First-principles data

Within r²SCAN, Li7N2H (space group P-6m2) is found to have a calculated density of 1.17 g/cm^3 and a formation energy with respect to competing phases of 59 meV/atom.
Within r2SCAN+rVV10, LiBiI (space group R-3m, no. 166) is found to have a calculated density of 5.56 g/cm^3, a formation energy with respect to competing phases of 70 meV/atom and a cohesive energy E_c of 2.70 eV atom⁻¹.
Within r²SCAN, Hf4H3 (space group R-3m, no. 166) is found to have a calculated density of 12.39 g/cm^3, a formation energy with respect to competing phases of 44 meV/atom, a cohesive energy E_c of 4.97 eV atom⁻¹ and a DOS at E_F of 0.34 per eV per atom.
Within r²SCAN, YCuSi (space group I41md) is found to have a calculated density of 5.33 g/cm^3, a formation energy with respect to competing phases of 32 meV/atom, a cohesive energy E_c of 4.93 eV atom⁻¹ and a DOS at E_F of 0.58 per eV per atom.